First-principles data

r2SCAN gives an O vacancy with added N near the interface of SiO2 on GaN(1-100) (0.7 Å into the amorphous SiO2 from interface 1) (remark: one site in one model; shallow levels aren't counted; includes a wider rearrangement of the stack) a stable charge with the Fermi level at the VBM of GaN of 0.00 e and a stable charge with the Fermi level at the CBM of GaN of -1 e.

HISS predicts that an N vacancy near the interface of Si3N4 on GaN(1-100) (0.5 Å into the GaN from interface 2, at a site bonded to 3 Ga + 1 Si) (remark: one site in one model; shallow levels aren't counted; includes a wider rearrangement of the stack) has a stable charge with the Fermi level at the VBM of GaN of 3 e and a stable charge with the Fermi level at the CBM of GaN of -1 e.